Nb on the Hf site (site 1 of 2) in trigonal Hf2ZrSSe5 [P3m1, no. 156] (sublattice concentration 1/14) was studied in PBE+D3(BJ), where its net μ_spin per cell equals 1 μB and its maximum local spin moment equals 0.339 μB.
Within PBE+D3, a neutral vacancy on the Si sublattice (site 1 of 2) in orthorhombic SiP2 (silicon diphosphide) [Pbam, no. 55] (48 atoms/cell) (remark: doubtful: the moment doesn't fit the electron count, so bands are partly filled on this k-mesh) is found to have a net μ_spin per cell of 0.666 μB and a maximum local spin moment of 0.174 μB.
Within PBE, a neutral Sb vacancy in RbMnSb [P4/nmm] (under -1.5% of biaxial strain in the (001) plane (on the ordered crystal's own axes), 24-atom cell) (remark: doubtful) is found to have a net μ_spin per cell of 0.333 μB and a maximum local spin moment of 4.257 μB.
Within HSE06+D3(BJ), Zn on the In site in rhombohedral ordered In0.5Al0.5N [R3m, no. 160] (sublattice concentration 1/7) (remark: doubtful) is found to have a net μ_spin per cell of 0.000 μB and a maximum local spin moment of 0.000 μB.
Sb substituting for Se in Li4PbSe2I2 [P4/mmm] (25% Sb) was studied in r²SCAN+D3(BJ), where its net μ_spin per cell equals 1 μB and its maximum local spin moment equals 0.250 μB.
Neutral interstitial P in trigonal ordered In0.5Al0.5As0.5P0.5 [P3m1, no. 156] (36 atoms/cell) was studied in revTPSS (remark: doubtful: the moment doesn't fit the electron count, so bands are partly filled on this k-mesh), where its net μ_spin per cell equals 0.753 μB and its maximum local spin moment equals 0.148 μB.
Within r²SCAN, Se on the Cl site in tetragonal ordered AcOBr0.5Cl0.5 [P4mm, no. 99] (sublattice concentration 1/4) is found to have a net μ_spin per cell of 1 μB and a maximum local spin moment of 0.637 μB.
A neutral vacancy on the Sr sublattice (site 1 of 2) in tetragonal ordered Ba0.5Sr0.5Hf0.5Zr0.5O3 [P4/mmm, no. 123] (40 atoms/cell) was studied in PBEsol, where its net μ_spin per cell equals 0.091 μB and its maximum local spin moment equals 0.008 μB.
Within PBE, a neutral vacancy on the K sublattice in cubic potassium hexafluorosilicate [Fm-3m, no. 225] (36 atoms/cell) is found to have a net μ_spin per cell of 1 μB and a maximum local spin moment of 0.040 μB.
Cl substituting for O (site 3 of 5) in TiO2 [C2] (1 in 16) was studied in PBEsol, where its net μ_spin per cell equals 1 μB and its maximum local spin moment equals 0.230 μB.
Within PBE+D4, a neutral Cl vacancy in demicheleite-(Cl) (BiSCl) [Pnma] (24-atom cell) (remark: doubtful) is found to have a net μ_spin per cell of 0.327 μB and a maximum local spin moment of 0.091 μB.
N on the O site in gaspéite (nickel carbonate) (with 8.33% nitrogen) was studied in PBE (remark: not the ground state), where its net μ_spin per cell equals 7 μB and its maximum local spin moment equals 1.607 μB.
Within r²SCAN, Sb substituting for Ge in SnGeS4 [I41/a] (1 in 10) (remark: doubtful) is found to have a net μ_spin per cell of 1 μB.
Ag on the Mg site in NiAs-type magnesium sulfide [P63/mmc, no. 194] (sublattice concentration 1/18) was studied in PBE (remark: doubtful), where its net μ_spin per cell equals 0.992 μB and its maximum local spin moment equals 0.222 μB.
C substituting for N (next to 3 Si) in Ge3Si3N8 [P-6] (12.5% C) was studied in LDA (remark: doubtful), where its net μ_spin per cell equals 0.099 μB and its maximum local spin moment equals 0.075 μB.
C on the N site (site 1 of 4) in α-silicon nitride [P31c, no. 159] (sublattice concentration 1/16) was studied in PBE+D3, where its net μ_spin per cell equals 1 μB and its maximum local spin moment equals 0.821 μB.
Tl on the Cd site (site 2 of 2) in tetragonal Cd2InVAs4 [I-4, no. 82] (sublattice concentration 1/8) was studied in PBEsol (remark: doubtful: the moment doesn't fit the electron count, so bands are partly filled on this k-mesh), where its net μ_spin per cell equals 0.704 μB and its maximum local spin moment equals 0.278 μB.
Pb substituting for Sb in SbFeO3 [R3c] (1 in 6) was studied in PBEsol (remark: doubtful), where its net μ_spin per cell equals 0.124 μB and its maximum local spin moment equals 3.630 μB.
A neutral Al-on-As antisite (next to 1 Al and 3 B) in trigonal BAl3P2As2 [P3m1, no. 156] (32 atoms/cell) was studied in PBEsol (remark: doubtful: the moment doesn't fit the electron count, so bands are partly filled on this k-mesh), where its net μ_spin per cell equals 1.556 μB and its maximum local spin moment equals 0.103 μB.
Cu on the Zn site (site 2 of 2) in rhombohedral MgZn2O3 [R3, no. 146] (sublattice concentration 1/8) was studied in PBE, where its net μ_spin per cell equals 1 μB and its maximum local spin moment equals 0.587 μB.
A neutral vacancy on the Ti sublattice in rhombohedral barium titanate (biaxial ε∥ = +1.2% on (0001), 35 atoms/cell) was studied in r²SCAN, where its net μ_spin per cell equals 4 μB and its maximum local spin moment equals 0.311 μB.
N substituting for O (next to 2 Ga and 2 In) in InGaO3 [R32] (16.7% N) was studied in rSCAN, where its net μ_spin per cell equals 1 μB and its maximum local spin moment equals 0.554 μB.
Within r²SCAN, Hg on the In site (site 3 of 4) in tetragonal ordered In0.875Al0.125N [P-42m, no. 111] (with 7.14% mercury) (remark: doubtful) is found to have a net μ_spin per cell of 0.333 μB and a maximum local spin moment of 0.065 μB.
Within r²SCAN, a neutral Mg-on-Li antisite in LiMgH3 [R3c] (70-atom cell) (remark: doubtful: the moment doesn't fit the electron count, so bands are partly filled on this k-mesh) is found to have a net μ_spin per cell of 0.750 μB and a maximum local spin moment of 0.028 μB.